First-principles data

Sc$_{2}$Sn (P4/nmm) / GAM / DOS near E$_{F}$ (about ±0.4 eV) 1.031 states/eV per atom